formula	symmetry	case	method	ΔV/V [%]
Fe<sub>6</sub>Si	R-3m	2.5 GPa	PBEsol	-1.077